{"formula": "HfZrO4", "sg": "Cmmm", "case": "B on Zr's site", "xc": "r2SCAN with HSE06 band edges + a polaron self-interaction correction", "remark": "such peaks were too low in GaN; this method missed its lab check on levels", "peak photon energy emitted if electron capture by the 0 charge state is radiative [eV]": 2.77}
{"formula": "Ag", "sg": "Fm-3m", "case": "free-standing 0.73 nm thick (110) film, 5 atomic layers, 300 K, current along [1-10]", "xc": "RPBE on rescaled r2SCAN geometries", "remark": "not checked against measurements", "G_ball/W [G₀/nm]": 8.61, "ballistic electrical conductance divided by cross-section area [×10¹⁵ S/m²]": 0.897, "ballistic conductance per unit area relative to bulk": 1.03, "conductivity ratio σ/σ_bulk assuming equal, constant relaxation times": 1.03}
{"formula": "hcp Ru (10-12)[1-210] symmetric tilt grain boundary containing P", "case": "Ru-site substitution at the loosest site, GB area per solute 0.69 nm²", "xc": "r2SCAN meta-GGA", "remark": "this method missed its lab check", "E_seg relative to a substitutional site in bulk Ru (negative if bound) [eV]": 0.11}
{"formula": "N segregated at the fcc Cu Σ5 (210)[001] symmetric tilt GB", "case": "interstitial solute, 7.0×10¹⁴ atoms/cm²", "xc": "r2SCAN meta-GGA", "shortest nitrogen-copper distance [Å]": 1.81, "Bader charge on the nitrogen solute [e]": -1.27, "change in grain boundary normal expansion with respect to the clean boundary [Å]": 0.41}